First-principles data

Formula; Case; Functional; Remark; Distance d between the Ge at the site of attack and the leaving Ge [Å]; Ge(attacked)–H(attacking, from the molecule) distance [Å]; Distance between the attacking H of the molecule and the transferred H [Å]; Ge···H distance (leaving atom to transferred atom) [Å]
GeSe glass; reaction Ge-Ge + H2 → Ge-H + H-Ge of one molecule with one Ge-Ge bond, at one 2.72 Å bond picked as typical, with the attacked Ge bonded to 2 Se and 1 Ge, and the leaving Ge to 2 Se and 2 Ge at angles of 114°, 115° and 127° to the bond, with the molecule beside it, before it reacts; r2SCAN+rVV10; a learned potential made the glass; 2.71; 5.47; 0.75; 4.68